Simulation summary

We ran HSE06 on trigonal Sc$_2$TiN$_3$ [P$\bar{3}$m1, No. 164] (at the lattice parameters of Sc$_2$HfN$_3$) and found that its calculated band gap is 0.0 eV.

We ran r²SCAN+rVV10 on Li6Si [R-3m] and found that its calculated band gap is 0.0 eV.

As measured, HgTe (F-43m) at ambient pressure has a band gap of 0.0 eV (300 K). We ran optPBE-vdW on hexagonal mercury telluride (HgTe) [P6$_3$/mmc, No. 194] (at a pressure of 1 GPa) and found that its calculated band gap is 0.0 eV.

When tetragonal MnFe$_2$Pt$_2$Ni$_5$ [P4mm, No. 99] (-3.6% axial strain along [001] at fixed cross-section) is calculated with PBEsol, the calculated band gap is 0.0 eV.

We ran DD-r²SCANH on monoclinic C$_9$H$_3$Cl$_2$NO$_2$S [C2/c, No. 15] (at a pressure of 4.5 GPa) and found that its calculated band gap is 4.7 eV.

We ran HSE06 on tetragonal Ir$_2$PbB$_2$ [I4/mmm, No. 139] and found that its calculated band gap is 0.0 eV.

When beta-aluminum titanate is calculated with HISS, the calculated band gap is 5.7 eV.

We ran HSE06 on rhombohedral Co$_2$CrGaO$_6$ [R3, No. 146] and found that its calculated band gap is 2.8 eV.

We ran HSE06 on cubic Ce$_3$FeIn [Pm$\bar{3}$m, No. 221] and found that its calculated band gap is 0.0 eV.

We ran evGW@r²SCAN on BaCu2TiS4 [I222] (at 3 GPa) and found that its calculated band gap is 1.9 eV.

We ran PBEsol on monoclinic Co$_4$CuPt$_3$ [Cm, No. 8] and found that its calculated band gap is 0.0 eV.

When monoclinic Ti$_6$Al$_2$PN [C2/m, No. 12] is calculated with HSEsol, the calculated band gap is 0.0 eV.

We ran HSE06+D3(BJ) on orthorhombic W$_2$VSnS$_8$ [Imm2, No. 44] (-1.5% (010) biaxial strain) and found that its calculated band gap is 0.0 eV.

When monoclinic C$_{14}$H$_8$Se$_2$ [P2$_1$/c, No. 14] (-1% (100) biaxial strain) is calculated with evGW@r²SCAN, the calculated band gap is 4.5 eV.

We ran HSE06 on cubic NaBaCdBi [F$\bar{4}$3m, No. 216] and found that its calculated band gap is 0.7 eV.

Experimentally, unstrained LiTaO3 (R3c) has a band gap of 4.7 eV. We ran HSE12s on LiTaO3 [R-3c] (+2.25% shear strain between [0001] and [1-100]) and found that its calculated band gap is 4.9 eV.

We ran HSE06 on trigonal CsKSF$_6$ [P312, No. 149] and found that its calculated band gap is 5.3 eV.

When orthorhombic ordered PbZnS$_{1.5}$Te$_{0.5}$ [Amm2, No. 38] (at the lattice parameters of Pb$_2$Cd$_2$S$_3$Te) is calculated with HSE12, the calculated band gap is 1.6 eV.

We ran DD-r²SCANH on tetragonal SrY$_2$F$_8$ [P4/mmm, No. 123] and found that its calculated band gap is 12.1 eV.

We ran GLLB-SC on monoclinic C$_3$ClN [P2$_1$/m, No. 11] (at a pressure of 3 GPa) and found that its calculated band gap is 5.2 eV.

We ran r²SCAN on hexagonal V$_2$MoCrN$_4$ [P$\bar{6}$m2, No. 187] and found that its calculated band gap is 0.0 eV.

When tetragonal BaMgCu$_5$P$_2$ [P4/mmm, No. 123] is calculated with r²SCAN, the calculated band gap is 0.0 eV.

When 1T-SiTe2 [P-3m1] is calculated with rev-vdW-DF2 (remark: doubtful: two programs disagree under rev-vdW-DF2), the calculated band gap is 0.0 eV.

Experimentally, MgSiO3 (enstatite, Pbca) has a band gap of 8.8 eV (300 K, normal-incidence specular reflectance). We ran PBEsol+D3 on magnesium metasilicate post-perovskite and found that its calculated band gap is 5.0 eV.

We ran TASK on tetragonal SrIr$_2$Si$_2$ [I4/mmm, No. 139] (-1.5% strain applied along the [100] axis) and found that its calculated band gap is 0.0 eV.

We ran HSE06 on Na2AlH5 [P4/mmm] (+3.6% biaxial strain in the (110) plane) and found that its calculated band gap is 2.8 eV.

When MoPtSe3Te [Cm] (at 1.5 GPa) is calculated with PBEsol+DMFT, the calculated band gap is 0.0 eV.

We ran HSE06 on SrPdSe [I41md] and found that its calculated band gap is 0.7 eV.

We ran HSE06+D3 on triclinic C$_6$H$_{10}$Cl$_4$N$_4$Pt [P$\bar{1}$, No. 2] (at a pressure of 6 GPa) and found that its calculated band gap is 3.9 eV.

We ran r²SCAN+D3(BJ) on C22H2F10O2Se3 [P-1] and found that its calculated band gap is 1.7 eV.

We ran HSE06 on hexagonal Ba$_2$SrI$_6$ [P$\bar{6}$2m, No. 189] and found that its calculated band gap is 3.8 eV.

When tetragonal La$_2$MnPt$_3$As$_4$ [P$\bar{4}$m2, No. 115] (ferromagnetic (110) sheets with alternating magnetization) is calculated with HSE06, the calculated band gap is 0.0 eV.